Calculated properties

monoclinic (P21/c) HfO2 with Si on 6.25% of the cation sites, clamped to the polar phase's (111) plane at 0% biaxial strain, in its own lowest orientation, one quasi-random Hf30Si2O64 cell
functional: r²SCAN
remark: not checked against measurements; the monoclinic phase is strongly distorted
shortest pseudocubic lattice parameter: 5.028 Å
length of the middle pseudocubic axis: 5.166 Å
maximum pseudocubic lattice parameter: 5.409 Å

clean Cu(111) vs. amorphous SiO2 with 4.1 OH/nm², initial uptake of (diisopropylamino)silane after the inhibitor aniline (100 Pa; a layer with a one-molecule gap in each cell wherever it stays), precursor at 10 Pa
functional: transition-state theory on rev-vdW-DF2//r2SCAN+rVV10 (no better than guessing on published processes)
remark: this method missed its lab check on sticking probabilities; first steps on ideal surfaces, not a film's selectivity; one patch of a glass that a learned potential made; the reference surface relaxed to a lower form; the slab has a lower form; this approach missed its lab check on selectivity; uptake on Cu(111) is rough
log10 of the uptake rate ratio of Cu(111) to SiO2 at 150 °C: 0.1
log10 of the uptake rate ratio of Cu(111) to SiO2 at 250 °C: 1.0
log10 of the uptake rate ratio of Cu(111) to SiO2 at 350 °C: 1.9

amorphous InGaZnO4 (cooled at 270 K/ps), In atom (bonded to 7 O; to 6 O without the defect; 2.92 Å from the defect) at interstitial H (charge -1; as a hydroxyl; nearest metals Zn at 2.3 Å, In at 2.5 Å, In at 2.6 Å, In at 2.7 Å and In at 2.9 Å)
functional: LAK on r2SCAN geometries
remark: such values missed their lab check, which had only other elements; a learned potential made the glass; metals trap two of the electrons, and in HSE06 such forms are almost never as stable as charge +1
QCC C_Q for In-115: -207 MHz

surface reaction CHCHCHCC(a) → CHCHCH(a) + C2(a) over Ni-terminated Ni2Si(100) (δ phase, axes b < a < c)
functional: optB88-vdW//rev-vdW-DF2
remark: the same calculation in rev-vdW-DF2 missed its lab check
barrier height from the adsorbed reactant to the transition state: 1.34 eV

strontium-doped ZrO2, monoclinic P21/c polymorph, 6.25% cation-site substitution, 3.12% of O sites vacant as compensation, clamped to the polar phase's (001) plane at -2% biaxial strain, in its own lowest orientation, one quasi-random Zr30Sr2O62 cell
functional: GGA-PBEsol
remark: not checked against measurements
shortest pseudocubic lattice parameter: 4.955 Å
length of the middle pseudocubic axis: 5.173 Å
maximum pseudocubic lattice parameter: 5.409 Å

CCHCHCHCCHCH2CO on Rh(211)
functional: RPBE//rev-vdW-DF2
remark: the same calculation in rev-vdW-DF2 missed its lab check
formation energy relative to CH4(g), H2O(g) and H2(g): 10.37 eV

α-cristobalite SiO2(101) surface with a single-silanol density of 4.9 nm⁻², reaction Hf-O-H* + Hf(NMe2)4 → Hf-O-Hf(NMe2)3* + HNMe2 (next cycle's ligand exchange; following O-H* + HfCl4 → O-HfCl3* + HCl and then O-HfCl3* + H2O → O-HfCl2(OH)* + HCl and then O-HfCl2(OH)* + H2O → O-HfCl(OH)2* + HCl and then O-HfCl(OH)2* + H2O → O-Hf(OH)3* + HCl; the grafted Hf is bonded to one O and one OH of the surface), 1.63 nm² cell
functional: RPBE//r2SCAN+rVV10
remark: not checked against measurements; other bonds change too
energy of reaction between isolated reactants and isolated products: -0.49 eV
energy of the adsorbed products relative to the separated reactants, before desorption: -0.85 eV
desorption energy E_des (gaseous product): 0.36 eV

the reaction CH3CH* → CH3* + CH* on Si-terminated TaSi2(10-12)
functional: rev-vdW-DF2
carbon–carbon distance in the transition structure (bond being broken): 2.09 Å
abs(ν_imag) at the TS, rigid slab: 517 1/cm
q_ads(TS), net Bader charge: -1.25 e
zero-point energy correction to the forward activation energy: -0.09 eV

product complex for the gas-phase ligand-exchange reaction Al(CH3)2Cl + Si2H6 → AlH(CH3)2 + SiH3SiH2Cl, singlet
functional: r2SCAN-D4//ωB97X-D3(BJ)
remark: not checked against measurements
enthalpy change from the free reactants at 298 K: 53.3 kJ/mol

borophosphosilicate glass (BPSG) with 3 B and 2 P atoms per 14 Si atoms (Si28B6P4O75 cell), one H2O molecule, at one cell's lowest site, centred 1.93 Å from the nearest atom of the undisturbed glass, closest contact H to O 1.36 Å
functional: r2SCAN+rVV10
remark: not checked against measurements; the glass is a bond-switching model
E(host + dissolved gas) − E(host) − E(free gas): -0.69 eV
zero-point correction to the dissolution energy: 0.13 eV

Ti(cyclo[CCHCHCHCH])Cl3 adsorbed on Si-terminated TiSi(210) (axes b < c < a)
functional: optB88-vdW//rev-vdW-DF2
remark: the same calculation in rev-vdW-DF2 missed its lab check; a bond is so stretched that an adsorbate may be little more than its pieces
formation energy relative to Ti(s), CH4(g), HCl(g) and H2(g): -1.22 eV

Si, substitutional Mn, net spin 3 μB at charge 0 and 4 μB at charge -1
functional: HSE
remark: may be a broken-symmetry spin state; such energies were too low in their lab check
vertical emission energy for recombination of a conduction band electron with the defect in charge state 0: 0.42 eV
vertical absorption energy for exciting an electron from the defect at charge -1 to the conduction band: 0.63 eV
Eem^vert (h⁺ capture, initial q = -1): 0.52 eV
vertical photoionization energy for hole emission from charge state 0: 0.72 eV